Simulation summary

Tl₄ThPo₄ (C2/m) was studied in r2SCAN+rVV10, where its distance between the nearest thorium and polonium atoms equals 3.18 angstrom and its distance between the nearest thallium and polonium atoms equals 3.25 angstrom.

CsTl2LaF6 (R3) was studied in r²SCAN, where its hull distance equals 90 meV atom⁻¹, its cohesive energy per atom equals 4.46 eV per atom, its crystal density equals 5.66 g/cm3 and its formation energy per atom including spin-orbit coupling equals -3.017 eV per atom.

Sn₂Co₂Sc₂C (C2/m) was studied in r²SCAN, where its DOS at EF with SOC equals 0.62 per eV per atom.

Within r²SCAN, Mn3Pd4Sn (I4/mmm) is found to have a plasma energy ħω_p of 3.45 eV, a root-mean-square Fermi velocity of 4.78 ×10⁵ m/s, an interconnect figure of merit ρλ of 21.6 ×10⁻¹⁶ Ω m², a minimum plasma energy ħω_p of 3.03 eV, a largest principal plasma frequency of 3.65 eV and a resistivity–mean free path product along the best axis of 19.5 ×10⁻¹⁶ Ω m².

Within r2SCAN+U, Ra2U2O7 (Imma) is found to have a hull distance of 0.0 meV atom⁻¹ and a crystal density of 8.72 g/cm3.

SrVF5 (P21/c) was studied in r2SCAN+U, where its average net Bader charge per Sr atom equals 1.76 e, its average net Bader charge per V atom equals 2.12 e and its average net Bader charge per F atom equals -0.78 e.

Within r²SCAN, Co₅AgS₈ (F-43m) is found to have an incompressibility of 110 GPa.

Within r²SCAN, ErFe4Al8 (I4/mmm) is found to have an electronic DOS at the Fermi energy of 0.46 per eV per atom.